Simulation summary

β-N4Si3, defect pair of magnesium incorporated on the silicon sublattice and hafnium incorporated on the silicon sublattice (MgSi–HfSi), charge -2, C1 but nearly Cs symmetry, local vibrational mode: the highest of 4, mostly of atoms other than the defect's Mg; HSE06 at r2SCAN's lattice; harmonic frequency: 1225 1/cm
GaN, defect pair of interstitial nitrogen and iron incorporated on the gallium sublattice (N_i–Fe_Ga), charge -1, Cs symmetry, local vibrational mode: the 2nd highest of 3; r2SCAN (remark: may lie within the host's longitudinal optical band); harmonic frequency: 770 1/cm; harmonic vibrational frequency with the defect's ¹⁴N replaced by ¹⁵N: 763 1/cm
otherwise H-terminated Si(110), band of the Si-H stretch of SiH bonded to three Si (2 modes per cell) at the reacting site before the step PH3(g) → PH2* + H* (at two bonded surface atoms (bare Si and bare Si)), 1.3 nm² cell; r2SCAN+rVV10; intensity-weighted centroid of the harmonic frequencies: 2141 1/cm; ν_anh (Morse estimate): 2060 1/cm; vibrational wavenumber in the harmonic approximation with hydrogen exchanged for deuterium: 1539 1/cm
α-cristobalite SiO2(101) with 4.9 single silanols per nm², band of the C-H stretch of CH bonded to two C and Ru (5 modes per cell) at the reacting site after the step O-H* + RuCp2 → O-Ru(C5H5)* + CpH, 1.6 nm² cell; PBEsol (remark: such values missed their lab check in r2SCAN+rVV10; the product may have lower forms); intensity-weighted centroid of the harmonic frequencies: 3128 1/cm
monoclinic HfO2, defect pair of silicon incorporated on the hafnium sublattice and silicon incorporated on the hafnium sublattice (SiHf–SiHf), charge -2, C1 symmetry, local vibrational mode: the 2nd highest of 2, mainly a stretch of O-Si; r2SCAN (remark: its lab check passed, but had no case like this; may lie within the host's longitudinal optical band); harmonic frequency: 859 1/cm; harmonic frequency with ³⁰Si replacing ²⁸Si at both Si sites of the defect: 850 1/cm; harmonic wavenumber after ¹⁶O → ¹⁸O isotopic substitution of one oxygen atom 1.66 Å from the defect's silicon: 846 1/cm
4H-SiC (P63mc), B on C's site next to O on C's site, 4H polytype, charge +1, Cs symmetry, local vibrational mode: the only one, mainly a stretch of Si-B; HSE06 at r2SCAN's lattice (remark: may lie within the host's longitudinal optical band); harmonic frequency: 986 1/cm
alpha-Al2O3 (R-3c), defect pair of a hydrogen interstitial defect and gallium incorporated on the aluminum sublattice (H_i–Ga_Al), charge -1, C3 symmetry, local vibrational mode: the highest of 2, mainly a stretch of Ga-H; PBEsol at r2SCAN's lattice (remark: rough, as the stretch pulls hard on its neighbours); harmonic frequency: 2138 1/cm